First-principles data

Compound	Case	Theory	Remark	Result
monoclinic hafnium dioxide	point defect Coᵢ, q = -1	r2SCAN meta-GGA	-	avg. Bader charge (2 Hf sites, 2.7 Å from defect center) 2.51 e; mean net Bader charge of 2 oxygen atoms located 2.9 Å from the center of the defect (algebraically lower of 2 site types there) -1.33 e; net Bader charge of one oxygen atom located 2.9 Å from the center of the defect, for the higher-valued of 2 kinds of site there -1.29 e; net Bader charge of one hafnium atom located 2.9 Å from the centre of the defect 2.62 e; net Bader charge of one oxygen atom located 3.0 Å from the centre of the defect -1.35 e; net Bader charge of one oxygen atom located 3.1 Å from the centre of the defect -1.30 e
RuO₄ adsorbed on Si(100)-(2×1) with one NH₂ and one H per dimer, all NH₂ on the same side of the row	undissociated, 0.85 molecules/nm²	r2SCAN+rVV10	the gap nearly closes, so it's sensitive to the cell and method; at best metastable, as a reacted form is lower in r2SCAN+rVV10; a bond of the surface opens	adsorbate net charge from Bader analysis -1.76 e; vacuum-level change caused by the adsorbate 0.50 eV
4H-silicon carbide	S_C–V_Si, hk configuration, Si(h) and C(k) sites, total magnetic moment 1 μ_B for q = +1 and 2 μ_B for q = 0	r2SCAN meta-GGA	the spin is unsure; may be a broken-symmetry spin state; such values missed their lab check	FWHM at 0 K of the luminescence from electron capture by a centre of charge +1 0.31 eV; photoluminescence linewidth at 0 K for recombination of a valence-band hole with the defect in charge state 0 0.35 eV
clean, 2×1-reconstructed (001) face of germanium	band of the umbrella of GeH3 bonded to Ge (one mode per cell) at the reacting site after the step GeH4(g) → GeH3* + H* (at the two atoms of one dimer (bare Ge and bare Ge)), simulation cell of 2.6 nm²	r2SCAN+rVV10	the product may have lower forms	vibrational frequency in the harmonic approximation 770 cm-1; ν̃_harm with H replaced by ²H 553 cm-1
the reaction PH2* → PH* + H* on Mo/Si-terminated tetragonal MoSi2(110)	-	optB88-vdW//rev-vdW-DF2	the same calculation in rev-vdW-DF2 missed its lab check; the saddle is mainly another motion than the bond's breaking	energy barrier for the surface reaction from the adsorbed initial state 0.60 eV
a-SiOC (9 at.% C, H-free, Si₄₂C₁₀O₆₄ supercell)	reaction Si-C + H2S → Si-SH + H-C of one molecule with one Si-C bond, cleavage of one 2.05 Å bond chosen for a low-lying transition state, between an attacked Si bonded to 2 O and 2 C and a leaving C bonded to 4 Si at 100°, 101° and 113° to the cleaved bond	rev-vdW-DF2 on r2SCAN+rVV10 geometries	not checked against measurements; the glass is a bond-switching model	reactant complex energy with respect to the isolated molecule and the empty glass -0.45 eV
W diffusion along the coincidence interface of Ru(0001) with Al-terminated α-Al2O3(0001)	commensurate 3:1 interface supercell, rotated 30°, Al₂O₃ strained -1.6%/-1.6%	DFT (PBEsol)	the same calculation in r2SCAN missed its lab check; an idealized interface; not relaxed in its magnetic state; the cell's two interfaces act on each other across the thin layer	Em(W_Ru–V_Ru) along [21̄1̄0] 2.44 eV; Em(W_Ru–V_Ru) along [011̄0] 2.44 eV
Ru(0001), with a quarter layer of O in hcp hollows (2×2)	band of the symmetric W-F stretch of F bonded to W (one mode per cell) at the reacting site after the step WF6 → WF5* + F*, simulation cell of 1.0 nm²	DFT (PBEsol)	the product may have lower forms	⟨d⟩ of the stretching bonds 1.837 Å